{"formula": "HfN/Hf0.5Zr0.5O2/HfN capacitor (polar Pca2_1 (001) film, (110) electrodes, short-circuited)", "case": "8 cation planes thick, ordered alloy, rock-salt HfN strained to fit the film, abrupt single-domain model, polarization counted from cubic fluorite, at the interface that the polarization points toward", "xc": "r2SCAN+rVV10", "remark": "not checked against measurements; the electrode is strained by up to 5.1%; the film reconstructed here", "areal density of O(film)–Hf(electrode) contacts [per nm²]": 13.9, "shortest O(film)–Hf(electrode) distance [Å]": 2.06, "mean contact distance d(O_film–Hf_electrode) [Å]": 2.16, "areal density of Zr(film)–N(electrode) contacts [per nm²]": 5.0, "shortest Zr(film)–N(electrode) distance [Å]": 2.19, "mean contact distance d(Zr_film–N_electrode) [Å]": 2.31}